DFT results

formula	space group	theory	density of states N(E) averaged over approximately EF ± 0.2 eV [states/eV per atom]
rhombohedral Zr2WV3	R-3m	rev-vdW-DF2	1.542